We ran r²SCAN+rVV10 on cesium tin arsenide (CsSnAs) (C2/m) and found that its enthalpy of formation is -0.48 eV per atom. When C14H13Ag2NO5P2 (P-1) is calculated with r²SCAN+rVV10, the enthalpy of formation is -0.37 eV per atom. We ran r²SCAN+rVV10 on Y[B(OH)4](SO4)·2H2O (P-1) and found that its enthalpy of formation is -1.75 eV per atom. When cesium potassium lanthanum bromide (Cs2KLaBr6) (P21/c) is calculated with r²SCAN+rVV10, the enthalpy of formation is -2.15 eV per atom.